Calculated properties

At the HSE06 level, InSbNb2O8 in C2 shows a mean distance from In to its 8 nearest neighbours of 2.353 Å and a mean distance from Sb to its 8 nearest neighbours of 2.414 Å.
At the TM level, orthorhombic Hf₇TiC₂N₂ in No. 25 shows a density of states within about 0.4 eV of the Fermi level of 0.487 states/eV per atom.
At the SevenNet-l3i5 (machine-learned potential) level, Rh6NiAl5 in Cmmm shows a formation energy of -0.93 eV/atom.
According to HSE06, the (11-20) surface of Ba2Rh in P-3m1 (6.6 Å film) has a density of states within about 0.2 eV of the Fermi level of 0.745 states/eV per atom.
At the r²SCAN level, the (100) surface of TaCo2Al5 in I4/mmm (5.8 Å film) (remark: doubtful) shows a spin polarisation near the Fermi level of -13.98 %.
At the r²SCAN level, a (100)-oriented tetragonal CdSn₄Se₅ surface in No. 87 (9.3 Å film) (remark: doubtful: the cells may differ in a second way, such as a distortion that only some of them made, so their differences needn't come from the stated change) shows a calculated smallest direct gap of 1.213 eV.
At the r²SCAN level, a substitutional Co impurity at the Ni site in orthorhombic ZrNiB₄ in No. 65 (1 in 4) shows a substitution energy of -0.25 eV.
At the r²SCAN level, Sc3MoN4 in P2/c shows a lattice constant a of 5.451 Å, a lattice constant b of 6.274 Å, a lattice constant c of 5.358 Å, a density of 5.504 g/cm³, a mean distance to the nearest neighbour of 2.173 Å and a β of the conventional cell of 109.2 °.
When undoped Zn2TiO4 (cubic inverse spinel, Fd-3m) is measured, the optical gap is 3.44 eV (direct Tauc plot, phase assigned within multiphase powder, diffuse reflectance Tauc plot). According to mBJ, Ta substituting for Ti in Zn2TiO4 in P4322 (1 in 4) has a calculated widest gap near the Fermi level of 2.688 eV and a calculated gap between filled and empty levels of 0.375 eV.
At the GAM level, monoclinic potassium trithiotellurite (K₂TeS₃) in No. 14 shows a formation energy of -0.73 eV/atom.
At the LDA level, CaAs in P-62m shows a density of states within about 0.4 eV of the Fermi level of 0.143 states/eV per atom.
At the DD-r2SCANH level, neutral interstitial Cd in tetragonal CdZn₃S₂Se₂ in No. 115 (32-atom cell) shows a calculated gap between filled and empty levels of 1.423 eV.
According to TM, triclinic Sn₃GeSe₄S₄ in No. 1 (remark: doubtful: it includes the strain energy of another functional's geometry) has a formation energy of -0.38 eV/atom.
According to GGA-PBEsol, trigonal Cd₃HgZn₂S₆ in No. 156 has a calculated widest gap near the Fermi level of 0.738 eV and a calculated gap between filled and empty levels of 0.738 eV.
At the LDA level, monoclinic Sc₂ZrTi₃Mn₂P₄ in No. 8 shows a density of states within about 0.4 eV of the Fermi level of 0.710 states/eV per atom, a spin polarisation near the Fermi level of 11.15 % and a largest spin moment on one atom of 3.276 μB.
At the PET-OMAD-S (machine-learned potential) level, hexagonal Y₃PtAl₃Si₂ in No. 189 shows a lowest optical phonon at the zone centre (negative if imaginary) of 105.6 cm⁻¹.